Computed values

* monoclinic Ga5AlAs3Sb3 [Cm, monoclinic]: DFT-r2SCAN a-axis lattice constant 13.84 Å, lattice parameter b 4.176 Å, length of lattice vector c 11.81 Å
* monoclinic Hf3W2Ti3Si8 [Pm, monoclinic], In_Si center (site 8 of 8), site fraction 1/16: vdW-DF2 (remark: doubtful: the cells may differ in a second way, such as a distortion that only some of them made, so their differences needn't come from the stated change) density of electronic states g(E) within roughly 0.4 eV on either side of the Fermi level 0.494 states/eV per atom